First-principles data

GGA-PBEsol run on Sn2Co4CuMn [P4/mmm], +1.5% biaxial strain in (001), no Poisson relaxation finished: mean distance to the nearest neighbour = 2.578 Å, shortest distance from Sn to its first shell of neighbours = 2.575 Å, longest distance from Sn to its first shell of neighbours = 2.811 Å
r2SCAN-L run on D024 TiPt3 [P63/mmc], -2% biaxial strain in the (0001) plane (remark: doubtful: the average over energy may be far from the value at the Fermi level itself, and can even change the other way) finished: density of states within about 0.4 eV of the Fermi level = 0.556 states/eV per atom
LDA run on InK2CsBr4 [I4/mmm], pressure: 1 GPa finished: hole mass (harmonic mean over directions) = 0.441 m_e
optB88-vdW run on CrZn [P4/mmm] (remark: not the ground state; doubtful) finished: calculated band gap = 0.00 eV
rVV10 run on PtCoGeSi3 [R3m] finished: density of states within about 0.2 eV of the Fermi level = 0.226 states/eV per atom
PET-MAD-S 1.6 (machine-learned potential) run on GaAl4As5 [I-4] finished: bulk modulus = 67 GPa
GGA-PBEsol run on Cu3CS4 [I-42m], [001] axis strained uniaxially by -1% (remark: doubtful: the average over energy may be far from the value at the Fermi level itself, and can even change the other way) finished: density of states within about 0.2 eV of the Fermi level = 0.615 states/eV per atom
BEEF-vdW run on Cu3AgSr4 [Pmm2] finished: formation energy = -0.18 eV per atom